First-principles data

- CaBiAsO6 in P312: r²SCAN+D3(BJ) E_f -1.7 eV per atom